Computed values

- Bi3SrBa6KTe3 (R3): r²SCAN+rVV10 bulk modulus B_0 27 GPa